Simulation summary

Calculations on 3R-stacked bilayer WS₂ (AbA BcB) (biaxially strained by -1%, stacking written from the bottom layer up, anion sites capitalized) with r2SCAN+rVV10 (remark: not checked against measurements) yield a bottom-to-top interlayer electron transfer Δn of 1.52 ×10¹² cm⁻². With r2SCAN, we obtain for the tetragonal (P42/nmc) phase of HfO₂ doped with La on 6.25% of cation sites, with 1.56% of the O sites vacant for charge compensation (lattice-matched to the polar phase's (111) plane under -3% biaxial strain, own minimum-energy orientation, cation disorder from a single Hf₃₀La₂O₆₃ SQS) (remark: the same calculation in r2SCAN+rVV10 missed its lab check; the tetragonal cell is distorted, and is tetragonal only on average) a mean static k value at fixed strain of 33.1, an out-of-plane static permittivity at fixed strain, fourfold axis about 55° from the film normal of 40.9, a lowest principal clamped static permittivity ε^S of 26.3, an intermediate principal static dielectric constant (strain-clamped) of 28.5 and a largest principal static relative permittivity ε^S of 44.5. Calculations on the gas-phase reaction InEt3 → InHEt2 + C2H4 with CCSD(T)//PBE0-D3(BJ) (remark: not checked against measurements) yield an enthalpy of activation at 298 K (one step) of 140.1 kJ mol⁻¹. With PBE0-D3(BJ)//ωB97X-D3(BJ), we obtain for the gas-phase dissociative electron attachment e⁻ + ZnMe(OSiMe3) → Zn(OSiMe3) + CH3⁻ (remark: not checked against measurements) a 0 K thermochemical threshold energy of 3.25 eV.